When a neutral aluminum-on-gallium antisite defect (Al_Ga) (next to 1 Al and 3 Se) in a sheet of Al5Ga3Te4Se4 (supercell size: 32 atoms) is calculated with DFT (PBEsol), the vertical distance between the top and bottom atoms is 5.015 Å, the mean outward relaxation of the nearest neighbours around the defect is -0.006 Å and the largest host-atom relaxation distance is 0.070 Å. When the neutral cobalt vacancy (V_Co) in cobalt triantimonide skutterudite (supercell size: 32 atoms) is calculated with r2SCAN meta-GGA, the mean outward relaxation of the nearest neighbours around the defect is -0.017 Å and the largest host-atom relaxation distance is 0.058 Å. We ran PBE+D3 on a 2D slab of LiSbSe2 (space group P4/nmm) (1L) and found that its E_f is -0.58 eV/atom. We ran MACE-MPA-0 (machine-learned potential) on RhCo (11-20) (space group R-3m) (t_film = 7.8 Å) and found that its E_surf is 2.27 J/m^2. When Lu3AlO6 (space group Cm) is calculated with DFT (PBE) (remark: doubtful), the hole conductivity effective mass (directional harmonic mean) is 1.243 m_0. We ran PET-OMAD-S (machine-learned potential) on Na3SI (space group Pm-3m) and found that its E_f is -1.15 eV/atom. When Pb substituting for Na in NaScO2 (space group R-3m) (under +4.5% of biaxial strain in the (0001) plane, 1 in 7) is calculated with DFT (PBE), the total spin magnetic moment of the cell is 1 μB and the largest on-site spin moment is 0.096 μB. When MgSnBi2 (11-20) (space group R3m) (t_film = 7.3 Å) is calculated with DFT (PBE), the mean NN distance is 2.915 Å, the slab thickness between the outermost nuclei is 5.612 Å and the minimum distance between any two atoms is 2.877 Å. We ran HSE06 hybrid DFT on ScIn2AlN4 (space group Cm) and found that its calculated minimum direct band gap is 2.408 eV. We ran DFT (PBEsol) on scandium orthoaluminate (space group Cm) and found that its mean Sc–neighbor distance (4 nearest neighbors) is 2.061 Å. We ran DFT (PBEsol) on ordered Sn0.5Ge0.5O2 (110) (space group I41md) (t_film = 9.2 Å) and found that its E_vac − E_CBM is 6.34 eV. When InGaMgO4 (space group R3m) is calculated with PBE0@PBE, the calculated Eg is 4.35 eV. When HfZrNbN3 (space group I4mm) is calculated with r²SCAN+SOC, the D(E) averaged from about 0.4 eV below to about 0.4 eV above EF is 0.320 states/eV per atom. We ran PW91 on LaCuSbO (space group P4/nmm) (remark: doubtful: it relaxed to a cell whose proportions differ from the given one's by over 8%) and found that its calculated Eg is 0.00 eV. We ran rVV10 on SnGeBi4S8 (space group C2/m) and found that its calculated minimum direct band gap is 0.582 eV. When CoAgCu2 (11-20) (space group P-6m2) (t_film = 7.8 Å) is calculated with r2SCAN meta-GGA (remark: doubtful: it includes the strain energy of another functional's geometry), the E_surf is 1.34 J/m^2. When the neutral oxygen vacancy (V_O) (site 3 of 4) in mullite-type Bi2Al4O9 (relative to the pure elements, supercell of 30 atoms) is calculated with r2SCAN meta-GGA (remark: doubtful: it includes the strain energy of another functional's geometry), the E_form is 5.15 eV. When antimony substituting for silicon (Sb_Si) in SiH (space group P-3m1) (1/18 substitution) is calculated with rev-vdW-DF2 (remark: doubtful), the total spin magnetic moment of the cell is 0.213 μB and the largest on-site spin moment is 0.009 μB. When PbSnSTe (11-20) (space group R3m) (t_film = 6.6 Å) is calculated with DFT (PBE), the E_vac − E_CBM is 3.99 eV. We ran DFT-LDA on Li3Ga2AlO6 (100) (space group C2/m) (t_film = 12.9 Å) and found that its ionisation energy is 5.50 eV. When substitutional arsenic (As_Ge) in diamond-cubic germanium (3.12% As-doped) is calculated with DFT (PBEsol), the D(E) averaged from about 0.4 eV below to about 0.4 eV above EF is 0.186 states/eV per atom. We ran DFT (PBE) on Ga2Al3As2Sb3 (space group Cm) and found that its hole conductivity effective mass (directional harmonic mean) is 0.278 m_0, its Voigt–Reuss–Hill shear modulus is 32.29 GPa and its Hill-averaged Young's modulus is 80.46 GPa. We ran DFT (PBEsol) on Al2BP3 (100) (space group I-4m2) (t_film = 7.2 Å) and found that its E_vac − E_CBM is 4.94 eV. We ran DFT (PBE) on theta-Al2Cu and found that its D(E) averaged from about 0.4 eV below to about 0.4 eV above EF is 0.340 states/eV per atom.